DFT results

A chlorine interstitial (Cl$_\text{i}$) in hexagonal lanthanum oxide (P$\bar{3}$m1) was studied in DD-RSH-CAM (remark: this charge state isn't settled), where its closest chlorine–oxygen distance, charge state -1 equals 2.67 Å.